ordered Al0.5Ga0.5P(11-20) surface (No. 156) (slab thickness = 7.8 Å) was studied in PBE, where its ionization potential equals 5.7 eV.
A neutral vacant tin site (12-fold site) in Remeika phase Co4La3Sn13 (40-atom simulation cell) was studied in PBE, where its DOS within ~0.4 eV of EF equals 0.397 states/eV per atom.
The (100) surface of Ti2CSi (Pmn21) (4.5 Å film) was studied in r2SCAN+rVV10, where its workfunction equals 4.0 eV.
Within r2SCAN+rVV10, a two-dimensional crystal of NbSe4W (No. 12) (2 ML) is found to have a DOS within ~0.2 eV of EF of 0.497 states/eV per atom.